Computed values

Compound  Case  Functional  Remark  Result
clean TiN(100)  Mo(CO)6 adsorbed on a full inhibitor layer of benzenethiol (bound by PhSH → C6H5S* + ½ H2; 2.8 per nm²), less one molecule per cell,, 1.78 nm² cell  r²SCAN+rVV10  its electronic state is in doubt  shortest distance from the molecule's O to the surface's Ti 2.32 Å; height of the precursor's Mo above the undisturbed layer's top heavy atom 2.0 Å; net Bader charge of the adsorbed molecule -0.09 e
hydroxyl-covered (-111) face of monoclinic-phase HfO₂ with 2.3 singly coordinated and 2.3 bridging OH species per nm²  reaction HfCp(NMe2)3 → Hf(C5H5)(NMe2)2* + NMe2* (HfCp(NMe2)3 = (cyclopentadienyl)tris(dimethylamido)hafnium), 1.31 nm² cell, gas at 10 Pa  transition-state theory on HSE06-D3(BJ)//r²SCAN+rVV10  r2SCAN+rVV10 missed its lab check on sticking probabilities; with estimated vibrations  log10 of the rate constant of the reaction from the adsorbed state in s⁻¹ (250 °C) 9.1
amorphous SiO2 with 4.1 OH per nm²  reaction O-H* + AlHMe2 → O-AlHMe* + CH4 (AlHMe2 = hydridodimethylaluminium) at a full inhibitor layer of (dimethylamino)trimethylsilane (bound by SiMe3(NMe2) + H* → SiC3H9* + C2H7N; 2.8 per nm²), 1.45 nm² cell, gas at 10 Pa  transition-state theory on rev-vdW-DF2//r²SCAN+rVV10  not checked against measurements; one patch of a glass that a learned potential made; the slab has a lower form; with estimated vibrations  log10 of the net rate per site in s⁻¹, ignoring competing reactions (150 °C) -4.3; log10 of the net rate per site in s⁻¹, ignoring competing reactions (250 °C) -3.9; log10 of the net rate per site in s⁻¹, ignoring competing reactions (350 °C) -3.6
bare W(110)  MoCl5 adsorbed on a full inhibitor layer of butanal (bound by butanal → C4H7O* + ½ H2; 4.0 per nm²), less one molecule per cell,, 1.48 nm² cell  transition-state theory on rev-vdW-DF2//r²SCAN+rVV10  not checked against measurements; the inhibitors move aside, over an unknown barrier; with estimated vibrations  Arrhenius activation energy of molecular desorption (400 °C) 3.97 eV; log10 of the rate constant of molecular desorption in s⁻¹ (250 °C) -19.6; log10 of the rate constant of molecular desorption in s⁻¹ (400 °C) -11.1; log10 of the rate constant of molecular desorption in s⁻¹ (550 °C) -5.7
clean Ru(0001) surface  reaction [C5H14NSi]* + NiCp2 → C5H5* + [C5H14NSi]Ni(C5H5)* (NiCp2 = bis(cyclopentadienyl)nickel) at a full inhibitor layer of (dimethylamino)trimethylsilane (bound by SiMe3(NMe2) → SiC5H14N* + ½ H2; 1.9 per nm²), 1.57 nm² cell, gas at 10 Pa  transition-state theory on r²SCAN+rVV10  not checked against measurements; from a constrained structure, not a true saddle; with estimated vibrations  log10 of the prefactor of the reaction from the adsorbed state in s⁻¹ (250 °C) 10.2; log10 of the rate constant of the reaction from the adsorbed state in s⁻¹ (250 °C) -19.2